LDA predicts that Mn2P (P-62m, hexagonal) (ferromagnetic) (remark: doubtful: the average over energy may be far from the value at the Fermi level itself, and can even change the other way) has a N(E) within ~0.2 eV of EF of 0.990 states/eV per atom.
vdW-DF-cx gives FeV (Pm-3m, cubic) an elastic tensor component C12 of 217.3 GPa, an elastic tensor component C44 of 88.81 GPa, a maximum site-projected spin moment of 0.881 μB, a νH of 0.375, a vL (polycrystal) of 6.618 km/s and a polycrystalline transverse sound velocity of 2.957 km/s. Experiment gives FeV (Pm-3m) an ordered moment of 0.9 μB (for Fe, ordered alloy, sublattice average, slight atomic disorder, neutron diffraction).